{"formula": "tetragonal BeHgTe2", "sg": "P-4m2, No. 115", "xc": "r2SCAN+rVV10", "formation energy [eV per atom]": -0.26}